Computed values

According to DFT-r2SCAN, SrPd₂Ge (strontium palladium germanide) [P6₃/mmc, hexagonal] has a formation energy from the elements of -0.7 eV/atom.